Calculated properties

Within HISS, Sc2CrF8(110) surface [C2/m] (thickness t = 10.2 Å) is found to have an electron affinity of 2.99 eV.

N replacing O (site 3 of 4) in Rb4CuSi2O7 [P-1] (site fraction 1/14) was studied in r2SCAN meta-GGA, where its net spin moment of the cell equals 3 μB and its largest spin moment on one atom equals 0.624 μB.

Within HSE06 hybrid DFT, Bi replacing S in BeCd3S4 [P-43m] (site fraction 1/16) is found to have a theoretical widest gap near the Fermi level of 0.908 eV, a theoretical gap between filled and empty levels of 0.125 eV, a net spin moment of the cell of 1 μB and a largest spin moment on one atom of 0.306 μB.

A slab model of the (010) surface of Ag2Cu2TeO6 (about 9 Å thick, orientation given in the ordered crystal's axes, with chromium in place of the outermost copper) was studied in HSE06 hybrid DFT (remark: doubtful), where its theoretical band gap equals 0.35 eV.

Co8Al3B [P422] was studied in GGA-PBEsol, where its theoretical band gap equals 0.00 eV.

RuNi2Cu(11-20) surface [P-6m2] (thickness t = 7.7 Å) was studied in r2SCAN meta-GGA (remark: doubtful: it includes the strain energy of another functional's geometry), where its surface energy equals 2.51 J/m².

Si replacing N in anti-ReO3 Cu3N (x_Si = 11.1%) was studied in r2SCAN meta-GGA, where its net spin moment of the cell equals 1 μB and its largest spin moment on one atom equals 0.140 μB.

Ni2AuZn [I4/mmm] was studied in GGA-PBEsol, where its volume equals 12.7 Å³ per atom.

Within PBEsol+DMFT, the neutral Pd vacancy in PtPdNi2 [P4/mmm] (simulation box of 32 atoms) is found to have a largest lasting moment of a d shell in the paramagnet of 0.425 μB and a largest instantaneous moment of a d shell of 1.067 μB.

La3Ir3Ga2 [Cmcm] was studied in r2SCAN+D3(BJ), where its formation energy equals -0.79 eV per atom.

RbZnInAs2(100) surface [C2/m] (thickness t = 6.7 Å) was studied in HISS, where its ionization energy equals 4.02 eV.

Within HSEsol, a neutral H interstitial in Hf2ZrInC [P4/mmm] (30-atom cell) is found to have a density of states within about 0.4 eV of the Fermi level of 0.380 states/eV per atom.